Computed values

crystal; system; method; remark; log10(reaction probability per collision from the gas) at 300 °C, site blocking by the layer ignored
HI(ads) → H(ads) + I(ads) over Mo(110) at 4.5 nm⁻² N(CH3)2 precoverage; simulation cell of 1.12 nm² in the surface plane; harmonic transition-state theory on r2SCAN+rVV10//rev-vdW-DF2; "the same calculation in rev-vdW-DF2 missed its lab check on clean surfaces' barriers; the layer rearranges into a higher form than its reference, and a lower one may exist; any barrier to entering the layer is left out; the saddle is mainly another motion than the bond's breaking"; -0.3